amorphous InGaZnO4, Ga atom (bonded to 4 O; 2.70 Å from the defect) at interstitial H (charge -1; as a hydroxyl; nearest metals Zn at 2.3 Å, Zn at 2.5 Å, Ga at 2.6 Å, Zn at 2.6 Å and Ga at 2.7 Å) / DFT-r2SCAN (remark: not checked against measurements; a learned potential made the glass; metals trap two of the electrons, and in HSE06 such forms are almost never as stable as charge +1; without the cell's charged background, about 0.2 eV higher per unit of positive charge; with the core hole its sign may differ) / initial-state Ga 1s binding energy relative to the average for gallium in the defect-free film 0.31 eV / ΔEB(Ga 1s, initial state) with respect to the same site in the defect-free cell 0.16 eV